crystal & case & functional & remark & Ru 3d5/2 binding energy (referenced to the Fermi level, calibrated to one measured line) [eV] & ΔBE(Ru 3d5/2) vs. the substrate peak [eV] \\
\hline
Ru(0001), with a full layer of H in fcc hollows & surface Ru atom (bonded to 2 H and 9 Ru, and to N of the adsorbate; 0.1 Å above the adsorbate-free surface's top heavy atom; one of 2 alike) beside reacted NH (turned into NH2 (with H from the slab, on Ru)), coverage 0.99 per nm² & PBEsol ΔSCF on r2SCAN+rVV10 geometries & other products may be lower & 280.02 & 0.03 \\